Within r²SCAN, La4MgAl2 (space group R-3m, no. 166) is found to have an electronic DOS at the Fermi energy of 0.97 per eV per atom.
Within r²SCAN, Ba3Ga4Al2 (space group C2/m) is found to have an electronic DOS at the Fermi energy of 0.47 per eV per atom.
Within r²SCAN+rVV10, Li3Ba2HgSb4 (space group P-4m2) is found to have an electronic DOS at the Fermi energy of 0.083 per eV per atom.
Within r²SCAN, Pd2Ag2Al (space group I4/mmm) is found to have an electronic DOS at the Fermi energy of 0.23 per eV per atom.
Within r²SCAN, Hf2Ni2Ir (space group P4/mbm) is found to have an electronic DOS at the Fermi energy of 0.86 per eV per atom.
Within r²SCAN, Ba2Ni2CuN2 (space group Cmce, no. 64) is found to have an electronic DOS at the Fermi energy of 0.30 per eV per atom.
YNiRu2C (space group P4/mmm, no. 123) was studied in r²SCAN, where its electronic DOS at the Fermi energy equals 0.32 per eV per atom.
Mg3Rh2Pt (space group P-3m1, no. 164) was studied in r²SCAN, where its electronic DOS at the Fermi energy equals 0.38 per eV per atom.